Computed values

compound, symmetry, case, functional, remark, result
Mg₈LaZn₄, C2/m, "Al at the Mg position (Al_{Mg}) (12-fold site), 1 of 16 replaced", HSE06, doubtful: it includes the strain energy of another functional's geometry, substitution energy -0.13 eV
LaScO₃, P2₁/m, -, PBEsol, -, G_Hill 47.14 GPa; modulus of elasticity (Hill average) 122.6 GPa; polycrystalline Poisson's ratio ν (Hill average) 0.301; v_L (polycrystal) 5.784 km/s; aggregate shear-wave velocity V_S 3.088 km/s
Au, C2/m, -, PBEsol, -, electronic density of states near the Fermi level (within about 0.4 eV) 0.292 states/eV per atom
PtCu₆, R3̄m, -, PET-MAD-S 1.6 (machine-learned potential), -, softest optical mode frequency at q = 0 (negative if unstable) 87.02 cm⁻¹
In2GaP2Sb, Imm2, "(010) surface, 18.8 Å film", HSE06, -, electron affinity (EA) 3.69 eV
Ni₅Sb₂, P1̄, "Sn at the Sb position (Sn_{Sb}) (10-fold site), 1 of 8 replaced", HSE12, -, electronic density of states near the Fermi level (within about 0.4 eV) 0.379 states/eV per atom
CdZnGeO₄, Cmcm, -, LDA, -, calculated widest band gap in the vicinity of the Fermi level 1.111 eV; calculated highest occupied to lowest unoccupied eigenvalue gap 1.111 eV
RuPdGa₂, Fm3̄m, "(110)-oriented surface, 8.5 Å thick film", HSE06, -, calculated E_gap 0.00 eV
LaPtPdIn, P6̄m2, "Au at the Pt position (Au_{Pt}), 1 of 8 replaced", MS1, -, electronic density of states near the Fermi level (within about 0.4 eV) 0.494 states/eV per atom
Pd₂AuCuSn₄, -, "(10-10) film, t ≈ 11 Å, outermost Sn atoms replaced with In", PBEsol, doubtful, electronic density of states near the Fermi level (within about 0.2 eV) 0.387 states/eV per atom
Ti₄RuAlN₂, P6̄m2, -, PBEsol+DMFT, -, maximum PM-phase persistent d-shell moment 0.099 μ_B; maximum instantaneous local moment of a d shell 1.555 μ_B
URu₂Si₂, I4/mmm, "(100)-oriented surface, 4.1 Å thick film", PBEsol, not the ground state, ⟨d_NN⟩ 2.488 Å; z_max − z_min of the slab's atomic positions 2.632 Å; minimum atomic pair distance r_min 2.375 Å
Cd₃AsI₃, Pm, "Zn at the Cd position (Zn_{Cd}) (site 3 of 3), 1 of 12 replaced", HSE06, doubtful: it includes the strain energy of another functional's geometry, substitution energy -0.06 eV
LiMnPt₂Sn₂, P4̄m2, -, PBEsol, -, bulk modulus 102 GPa
Cr₂TaNbF₁₂, I4/mmm, -, r2SCAN, -, calculated E_gap 0.00 eV
NiCu, Pnma, "(100)-oriented surface, 10.5 Å thick film", r2SCAN, doubtful, work function Φ 4.71 eV